r2SCAN gives tetragonal KNaNdNbO₅ (space group P4/nmm) a volume of 15.1 Å³ per atom.
r2SCAN predicts that hexagonal LiTaO₂ (space group P6₃/mmc) has a density of 9.63 g/cm³, an energy above competing phases of -29 meV/atom and a cohesive energy of 6.39 eV/atom.
HSE06 predicts that orthorhombic BaCuO₂I (space group Cmcm) has a theoretical least direct gap of 1.46 eV and a density of 4.97 g/cm³.
diffusion Monte Carlo on cohesion (with LDA's fixed nodes, against r²SCAN+rVV10) gives 1T-Sc₂CCl₂ (space group P3̄m1) a correction by diffusion Monte Carlo to the cohesive energy of -0.27 eV per atom.